First-principles data

## SiO2 on Si0.75Ge0.25(001) pseudomorphic to Si, Si dangling bond (backed by two Si and one Ge, a model of the Pb1 centre) near the interface, 1.0 Å into the Si0.75Ge0.25 from interface 1, total charge 0, reaction: Si• + HF → Si-F + H
r²SCAN results
remark: one path at one site in one model; an end point may not be fully relaxed; the path dips below its start; not checked against measurements
energy change of the reaction (products minus reactants): 0.65 eV

## model 2 of the a-SiO2/a-InGaZnO4 interface with a nearby oxygen vacancy, 5.4 Å into the amorphous SiO2 from interface 1, total charge 0, reaction: Si-Si + H2S → Si-SH + H-Si
RPBE results
remark: one path at one site in one model; an end point may not be fully relaxed; the path dips below its start; not checked against measurements
energy change of the reaction (products minus reactants): 0.06 eV

## O vacancy near the interface of monoclinic ZrO2(001) on amorphous SiO2, 0.2 Å into the monoclinic ZrO2 from interface 1, total charge +1, reaction: H in the O vacancy → the vacancy + H on a nearby anion
HSE results
remark: one path at one site in one model; not checked against measurements
energy change of the reaction (products minus reactants): 1.79 eV

## near-interface V_O in a HfO2/SiO2/Si(001) heterostructure, 0.3 Å into the Si from interface 1, the upper (001) face of Si against SiO2, total charge 0, reaction: among the atoms of Si-Si + HCl, a step that breaks Si-Si, Hf-Cl and O-H and forms Si-H, Si-Cl and Si-H
r²SCAN results
remark: one path at one site in one model; an end point may not be fully relaxed; the path dips below its end; not checked against measurements
energy change of the reaction (products minus reactants): 1.05 eV

## As DB (AsGaIn back-bonded) near Al2O3/In0.5Ga0.5As(001) with As termination, 1.3 Å into the In0.5Ga0.5As from interface 1, the upper As-terminated (001) face of In0.5Ga0.5As against Al2O3, total charge 0, reaction: As-H + H2O → As-OH + H2
r²SCAN results
remark: one path at one site in one model; an end point may not be fully relaxed; the path dips below its end; not checked against measurements
energy change of the reaction (products minus reactants): 0.44 eV

## Si4O5N2 on Si(001), Si dangling bond (backed by three Si, a centre of the Pb family) near the interface, 0.9 Å into the Si from interface 1, total charge 0, reaction: Si• + HF → Si-F + H
HSE results
remark: one path at one site in one model; the released atom ends up bonded, not free; an end point may not be fully relaxed; the path dips below its start; not checked against measurements
energy change of the reaction (products minus reactants): -0.58 eV

## a regular Ga-O bond near the interface of amorphous HfO2 on amorphous InGa3Zn2O8, 1.6 Å into the amorphous InGa3Zn2O8 from interface 2, total charge 0, reaction: among the atoms of Ga-O + H2, a step that breaks Ga-O, In-O, In-O, Hf-O, Hf-H and H-H and forms In-H, O-Hf and O-H
HISS results
remark: one path at one site in one model; the reactants have a lower arrangement; the products have a lower arrangement; not checked against measurements
energy change of the reaction (products minus reactants): 0.79 eV

## a Si dangling bond (backed by three Si) near the interface of SiO2 on Si(001), 0.7 Å into the Si from interface 2, total charge 0, reaction: Si• + H2 → Si-H + H
HSE results
remark: one path at one site in one model; the released atom ends up bonded, not free; an end point may not be fully relaxed; the path dips below its end; this method missed its lab check
energy change of the reaction (products minus reactants): 0.12 eV